Calculated properties

According to DFT (r2SCAN), LaNi3CuAl (P2/m, No. 10) has a density ρ of 7.46 g/cc, an energy above the convex hull of competing phases of 21 meV per atom, an atomization energy per atom of 4.60 eV atom⁻¹ and a D(E_F) of 0.70 per eV per atom.